AlAs (aluminum arsenide), conduction-band electrons by r2SCAN with spin–orbit coupling -> Seebeck coefficient (1e+18 cm⁻³ doping, 600 K) -550 μV K⁻¹, Seebeck coefficient (1e+19 cm⁻³ doping, 600 K) -354 μV K⁻¹, Seebeck coefficient (1e+20 cm⁻³ doping, 600 K) -170 μV K⁻¹, Seebeck coefficient (1e+21 cm⁻³ doping, 600 K) -57 μV K⁻¹
InTe (indium telluride) in R3m, #160, conduction-band electrons by HSE06 with spin–orbit coupling -> Seebeck coefficient (1e+18 cm⁻³ doping, 600 K) -531 μV K⁻¹, Seebeck coefficient (1e+19 cm⁻³ doping, 600 K) -335 μV K⁻¹, Seebeck coefficient (1e+20 cm⁻³ doping, 600 K) -158 μV K⁻¹, Seebeck coefficient (1e+21 cm⁻³ doping, 600 K) -57 μV K⁻¹
ordered AuSe0.5S0.5 in Cm, #8, p-type transport by r2SCAN with spin–orbit coupling (remark: The undoped crystal's own electrons and holes change the coefficient by 10 μV/K or more up to 10¹⁸ per cm³ at 300 K, up to 10¹⁹ at 600 K and up to 10²⁰ at 900 K, and the second set's often at heavier doping and lower temperature too. Those values, of which some even have their sign reversed, hang on the gap, and on giving electrons and holes the same relaxation time. r2SCAN usually makes a gap too narrow. HSE06 gives these bands a gap of 0.55 eV) -> Seebeck coefficient (1e+18 cm⁻³ doping, 600 K) -100 μV K⁻¹, Seebeck coefficient (1e+19 cm⁻³ doping, 600 K) 89 μV K⁻¹, Seebeck coefficient (1e+20 cm⁻³ doping, 600 K) 232 μV K⁻¹, Seebeck coefficient (1e+21 cm⁻³ doping, 600 K) 86 μV K⁻¹
BaCaGeS4 in P21/m, #11, conduction-band electrons by r2SCAN with spin–orbit coupling -> Seebeck coefficient (1e+18 cm⁻³ doping, 600 K) -650 μV K⁻¹, Seebeck coefficient (1e+19 cm⁻³ doping, 600 K) -453 μV K⁻¹, Seebeck coefficient (1e+20 cm⁻³ doping, 600 K) -266 μV K⁻¹, Seebeck coefficient (1e+21 cm⁻³ doping, 600 K) -110 μV K⁻¹
CuBS2 in P21, #4, p-type transport by HSE06 with spin–orbit coupling -> Seebeck coefficient (1e+18 cm⁻³ doping, 600 K) 778 μV K⁻¹, Seebeck coefficient (1e+19 cm⁻³ doping, 600 K) 580 μV K⁻¹, Seebeck coefficient (1e+20 cm⁻³ doping, 600 K) 382 μV K⁻¹, Seebeck coefficient (1e+21 cm⁻³ doping, 600 K) 192 μV K⁻¹
Cs2SiS3 in C2/m, electrons by HSE06 with spin–orbit coupling -> Seebeck coefficient (1e+18 cm⁻³ doping, 600 K) -637 μV K⁻¹, Seebeck coefficient (1e+19 cm⁻³ doping, 600 K) -439 μV K⁻¹, Seebeck coefficient (1e+20 cm⁻³ doping, 600 K) -243 μV K⁻¹, Seebeck coefficient (1e+21 cm⁻³ doping, 600 K) -67 μV K⁻¹
HfZrON2 in I4mm, electrons by HSE06 with spin–orbit coupling -> Seebeck coefficient (1e+18 cm⁻³ doping, 600 K) -563 μV K⁻¹, Seebeck coefficient (1e+19 cm⁻³ doping, 600 K) -364 μV K⁻¹, Seebeck coefficient (1e+20 cm⁻³ doping, 600 K) -169 μV K⁻¹, Seebeck coefficient (1e+21 cm⁻³ doping, 600 K) -28 μV K⁻¹
AgP3O8 in C2/m, #12, conduction-band electrons by r2SCAN with spin–orbit coupling -> Seebeck coefficient (1e+18 cm⁻³ doping, 600 K) -509 μV K⁻¹, Seebeck coefficient (1e+19 cm⁻³ doping, 600 K) -313 μV K⁻¹, Seebeck coefficient (1e+20 cm⁻³ doping, 600 K) -136 μV K⁻¹
CaH2P2O7 in C2/c, #15, conduction-band electrons by r2SCAN with spin–orbit coupling -> Seebeck coefficient (1e+18 cm⁻³ doping, 600 K) -502 μV K⁻¹, Seebeck coefficient (1e+19 cm⁻³ doping, 600 K) -306 μV K⁻¹, Seebeck coefficient (1e+20 cm⁻³ doping, 600 K) -130 μV K⁻¹
Ga3AsTeSe2 in Cm, holes by r2SCAN with spin–orbit coupling (remark: The undoped crystal's own electrons and holes change the coefficient by 10 μV/K or more up to 10¹⁸ per cm³ at 600 K and up to 10¹⁹ at 900 K, and the second set's often at heavier doping and lower temperature too. Those values, of which some even have their sign reversed, hang on the gap, and on giving electrons and holes the same relaxation time. r2SCAN usually makes a gap too narrow. HSE06 gives these bands a gap of 0.85 eV) -> Seebeck coefficient (1e+18 cm⁻³ doping, 600 K) 368 μV K⁻¹, Seebeck coefficient (1e+19 cm⁻³ doping, 600 K) 364 μV K⁻¹, Seebeck coefficient (1e+20 cm⁻³ doping, 600 K) 185 μV K⁻¹, Seebeck coefficient (1e+21 cm⁻³ doping, 600 K) 51 μV K⁻¹
SrSnF4 (strontium tin fluoride) in P4/nmm, #129, conduction-band electrons by HSE06 with spin–orbit coupling -> Seebeck coefficient (1e+18 cm⁻³ doping, 600 K) -634 μV K⁻¹, Seebeck coefficient (1e+19 cm⁻³ doping, 600 K) -435 μV K⁻¹, Seebeck coefficient (1e+20 cm⁻³ doping, 600 K) -237 μV K⁻¹, Seebeck coefficient (1e+21 cm⁻³ doping, 600 K) -59 μV K⁻¹
NaBaBi in P-62m, electrons by r2SCAN with spin–orbit coupling (remark: The undoped crystal's own electrons and holes change the coefficient by 10 μV/K or more up to 10¹⁸ per cm³ at 900 K, and the second set's often at heavier doping and lower temperature too. Those values hang on the gap, and on giving electrons and holes the same relaxation time. r2SCAN usually makes a gap too narrow. HSE06 gives these bands a gap of 0.47 eV) -> Seebeck coefficient (1e+18 cm⁻³ doping, 600 K) -362 μV K⁻¹, Seebeck coefficient (1e+19 cm⁻³ doping, 600 K) -207 μV K⁻¹, Seebeck coefficient (1e+20 cm⁻³ doping, 600 K) -123 μV K⁻¹
CaThBr6 in Pmma, holes by r2SCAN with spin–orbit coupling -> Seebeck coefficient (1e+18 cm⁻³ doping, 600 K) 619 μV K⁻¹, Seebeck coefficient (1e+19 cm⁻³ doping, 600 K) 421 μV K⁻¹, Seebeck coefficient (1e+20 cm⁻³ doping, 600 K) 227 μV K⁻¹, Seebeck coefficient (1e+21 cm⁻³ doping, 600 K) 67 μV K⁻¹
Mg(H2PO4)2·4H2O in P-1, holes by HSE06 with spin–orbit coupling (remark: The holes are so heavy that they may hop rather than move in bands, which the calculation assumes) -> Seebeck coefficient (1e+18 cm⁻³ doping, 600 K) 771 μV K⁻¹, Seebeck coefficient (1e+19 cm⁻³ doping, 600 K) 572 μV K⁻¹, Seebeck coefficient (1e+20 cm⁻³ doping, 600 K) 374 μV K⁻¹, Seebeck coefficient (1e+21 cm⁻³ doping, 600 K) 171 μV K⁻¹
CdI2-type NiO2, conduction-band electrons by r2SCAN+U with spin–orbit coupling (remark: The undoped crystal's own electrons and holes change the coefficient by 10 μV/K or more up to 10¹⁸ per cm³ at 900 K, and the second set's often at heavier doping and lower temperature too. Those values hang on the gap, and on giving electrons and holes the same relaxation time. HSE06 gives these bands a gap of 2.48 eV) -> Seebeck coefficient (1e+18 cm⁻³ doping, 600 K) -732 μV K⁻¹, Seebeck coefficient (1e+19 cm⁻³ doping, 600 K) -534 μV K⁻¹, Seebeck coefficient (1e+20 cm⁻³ doping, 600 K) -337 μV K⁻¹, Seebeck coefficient (1e+21 cm⁻³ doping, 600 K) -159 μV K⁻¹
stannite-type Cu2ZnSiSe4, p-type transport by r2SCAN with spin–orbit coupling (remark: The undoped crystal's own electrons and holes change the coefficient by 10 μV/K or more up to 10¹⁸ per cm³ at 900 K, and the second set's often at heavier doping and lower temperature too. Those values hang on the gap, and on giving electrons and holes the same relaxation time. r2SCAN usually makes a gap too narrow. HSE06 gives these bands a gap of 1.50 eV) -> Seebeck coefficient (1e+18 cm⁻³ doping, 600 K) 652 μV K⁻¹, Seebeck coefficient (1e+19 cm⁻³ doping, 600 K) 456 μV K⁻¹, Seebeck coefficient (1e+20 cm⁻³ doping, 600 K) 270 μV K⁻¹, Seebeck coefficient (1e+21 cm⁻³ doping, 600 K) 133 μV K⁻¹
BaTe3O8 in C2/c, #15, p-type transport by r2SCAN with spin–orbit coupling -> Seebeck coefficient (1e+18 cm⁻³ doping, 600 K) 747 μV K⁻¹, Seebeck coefficient (1e+19 cm⁻³ doping, 600 K) 548 μV K⁻¹, Seebeck coefficient (1e+20 cm⁻³ doping, 600 K) 350 μV K⁻¹, Seebeck coefficient (1e+21 cm⁻³ doping, 600 K) 156 μV K⁻¹
AlSb (aluminum antimonide), conduction-band electrons by r2SCAN with spin–orbit coupling -> Seebeck coefficient (1e+18 cm⁻³ doping, 600 K) -619 μV K⁻¹, Seebeck coefficient (1e+19 cm⁻³ doping, 600 K) -421 μV K⁻¹, Seebeck coefficient (1e+20 cm⁻³ doping, 600 K) -232 μV K⁻¹, Seebeck coefficient (1e+21 cm⁻³ doping, 600 K) -102 μV K⁻¹
Sr2NH in R-3m, #166, conduction-band electrons by HSE06 with spin–orbit coupling -> Seebeck coefficient (1e+18 cm⁻³ doping, 600 K) -640 μV K⁻¹, Seebeck coefficient (1e+19 cm⁻³ doping, 600 K) -442 μV K⁻¹, Seebeck coefficient (1e+20 cm⁻³ doping, 600 K) -250 μV K⁻¹, Seebeck coefficient (1e+21 cm⁻³ doping, 600 K) -97 μV K⁻¹
NbO(PO4) in P4/n, holes by r2SCAN with spin–orbit coupling -> Seebeck coefficient (1e+18 cm⁻³ doping, 600 K) 825 μV K⁻¹, Seebeck coefficient (1e+19 cm⁻³ doping, 600 K) 626 μV K⁻¹, Seebeck coefficient (1e+20 cm⁻³ doping, 600 K) 428 μV K⁻¹, Seebeck coefficient (1e+21 cm⁻³ doping, 600 K) 232 μV K⁻¹
LiSi2N3 in Cmc21, #36, conduction-band electrons by r2SCAN with spin–orbit coupling -> Seebeck coefficient (1e+18 cm⁻³ doping, 600 K) -695 μV K⁻¹, Seebeck coefficient (1e+19 cm⁻³ doping, 600 K) -498 μV K⁻¹, Seebeck coefficient (1e+20 cm⁻³ doping, 600 K) -314 μV K⁻¹, Seebeck coefficient (1e+21 cm⁻³ doping, 600 K) -161 μV K⁻¹
1T-PtS2 in P-3m1, holes by HSE06 with spin–orbit coupling -> Seebeck coefficient (1e+18 cm⁻³ doping, 600 K) 678 μV K⁻¹, Seebeck coefficient (1e+19 cm⁻³ doping, 600 K) 480 μV K⁻¹, Seebeck coefficient (1e+20 cm⁻³ doping, 600 K) 283 μV K⁻¹, Seebeck coefficient (1e+21 cm⁻³ doping, 600 K) 104 μV K⁻¹
alpha-ZnP2O6, conduction-band electrons by HSE06 with spin–orbit coupling -> Seebeck coefficient (1e+18 cm⁻³ doping, 600 K) -486 μV K⁻¹, Seebeck coefficient (1e+19 cm⁻³ doping, 600 K) -290 μV K⁻¹, Seebeck coefficient (1e+20 cm⁻³ doping, 600 K) -118 μV K⁻¹
BiCuSCl2 in Cmcm, #63, p-type transport by HSE06 with spin–orbit coupling -> Seebeck coefficient (1e+18 cm⁻³ doping, 600 K) 741 μV K⁻¹, Seebeck coefficient (1e+19 cm⁻³ doping, 600 K) 542 μV K⁻¹, Seebeck coefficient (1e+20 cm⁻³ doping, 600 K) 346 μV K⁻¹, Seebeck coefficient (1e+21 cm⁻³ doping, 600 K) 160 μV K⁻¹
Ga2TiO5 in P21, electrons by HSE06 with spin–orbit coupling -> Seebeck coefficient (1e+18 cm⁻³ doping, 600 K) -687 μV K⁻¹, Seebeck coefficient (1e+19 cm⁻³ doping, 600 K) -489 μV K⁻¹, Seebeck coefficient (1e+20 cm⁻³ doping, 600 K) -293 μV K⁻¹, Seebeck coefficient (1e+21 cm⁻³ doping, 600 K) -113 μV K⁻¹
AgGe2BO6 in C2/c, holes by HSE06 with spin–orbit coupling (remark: The holes are so heavy that they may hop rather than move in bands, which the calculation assumes) -> Seebeck coefficient (1e+18 cm⁻³ doping, 600 K) 839 μV K⁻¹, Seebeck coefficient (1e+19 cm⁻³ doping, 600 K) 640 μV K⁻¹, Seebeck coefficient (1e+20 cm⁻³ doping, 600 K) 442 μV K⁻¹, Seebeck coefficient (1e+21 cm⁻³ doping, 600 K) 241 μV K⁻¹
CaSn2S3 (calcium tin sulfide) in I4/mmm, #139, p-type transport by HSE06 with spin–orbit coupling -> Seebeck coefficient (1e+18 cm⁻³ doping, 600 K) 383 μV K⁻¹, Seebeck coefficient (1e+19 cm⁻³ doping, 600 K) 282 μV K⁻¹, Seebeck coefficient (1e+20 cm⁻³ doping, 600 K) 117 μV K⁻¹
BiNbO4 in Pnna, holes by r2SCAN with spin–orbit coupling -> Seebeck coefficient (1e+18 cm⁻³ doping, 600 K) 776 μV K⁻¹, Seebeck coefficient (1e+19 cm⁻³ doping, 600 K) 578 μV K⁻¹, Seebeck coefficient (1e+20 cm⁻³ doping, 600 K) 380 μV K⁻¹, Seebeck coefficient (1e+21 cm⁻³ doping, 600 K) 184 μV K⁻¹
TlBiS2 in R-3m, holes by HSE06 with spin–orbit coupling -> Seebeck coefficient (1e+18 cm⁻³ doping, 600 K) 276 μV K⁻¹, Seebeck coefficient (1e+19 cm⁻³ doping, 600 K) 211 μV K⁻¹, Seebeck coefficient (1e+20 cm⁻³ doping, 600 K) 140 μV K⁻¹
Sr6TeSe3S2 in C2/m, #12, conduction-band electrons by r2SCAN with spin–orbit coupling -> Seebeck coefficient (1e+18 cm⁻³ doping, 600 K) -582 μV K⁻¹, Seebeck coefficient (1e+19 cm⁻³ doping, 600 K) -384 μV K⁻¹, Seebeck coefficient (1e+20 cm⁻³ doping, 600 K) -196 μV K⁻¹, Seebeck coefficient (1e+21 cm⁻³ doping, 600 K) -55 μV K⁻¹
Ag2CdO4 (silver cadmium oxide) in I41/amd, #141, p-type transport by HSE06 with spin–orbit coupling -> Seebeck coefficient (1e+18 cm⁻³ doping, 600 K) 825 μV K⁻¹, Seebeck coefficient (1e+19 cm⁻³ doping, 600 K) 627 μV K⁻¹, Seebeck coefficient (1e+20 cm⁻³ doping, 600 K) 429 μV K⁻¹, Seebeck coefficient (1e+21 cm⁻³ doping, 600 K) 233 μV K⁻¹
TiPdSi (titanium palladium silicide) in Pnma, #62, conduction-band electrons by HSE06 with spin–orbit coupling -> Seebeck coefficient (1e+18 cm⁻³ doping, 600 K) 29 μV K⁻¹, Seebeck coefficient (1e+19 cm⁻³ doping, 600 K) 28 μV K⁻¹, Seebeck coefficient (1e+20 cm⁻³ doping, 600 K) 16 μV K⁻¹, Seebeck coefficient (1e+21 cm⁻³ doping, 600 K) -46 μV K⁻¹